Within r2SCAN, the YAg₂ (101) surface (space group No. 139) (terminated by a half layer of Ag, with Y beneath) is found to have a work function of 3.60 eV.
the TbPtIn (0001) surface (space group No. 189) (Tb₃Pt-terminated, with Pt₂In₃ beneath) was studied in r2SCAN, where its work function equals 3.03 eV.
the Cr₂TiTe₄ (100) surface (space group No. 12) (terminated by a half layer of Ti, with Te beneath) was studied in r2SCAN+rVV10, where its work function equals 3.09 eV.
the Pa₃Sb₄ (100) surface (space group No. 220) (terminated by 2 Sb, with 2 Pa beneath) was studied in r2SCAN+rVV10, where its work function equals 4.18 eV.
Within r2SCAN, the Y₅Tl₃ (101̄0) surface (space group No. 193) (Y-terminated, with Y and Tl beneath) is found to have a work function of 3.10 eV.
Within r2SCAN, the (0001) surface of SrRu3O12 (space group R3c) (ending in Sr over 3 O) is found to have a work function of 5.01 eV.
the Au₄SnSb₃ (111) surface (space group No. 221) (terminated by Au (out of 4 Au), with SnSb₂ (out of SnSb₃) and 4 Au beneath) was studied in r2SCAN, where its work function equals 4.40 eV.
the Sc₃GaC (111) surface (space group No. 221) (C-terminated, with Sc₃Ga beneath) was studied in r2SCAN, where its work function equals 4.74 eV.
the La₃V₂N₆ (101) surface (space group No. 139) (VN-terminated, with N beneath) was studied in r2SCAN, where its work function equals 3.01 eV.
Within r2SCAN, the (110) surface of Gd2Ir3Al9 (space group Cmcm) (ending in Al over GdIr2Al5) is found to have a work function of 4.39 eV.
the Mn₃SnN antiperovskite (111) surface (N-terminated, with Mn₃Sn beneath) was studied in r2SCAN, where its work function equals 4.90 eV.
the A15 V₃Ga (111) surface (space group No. 223) (terminated by a half layer of V, with Ga beneath) was studied in r2SCAN, where its work function equals 3.98 eV.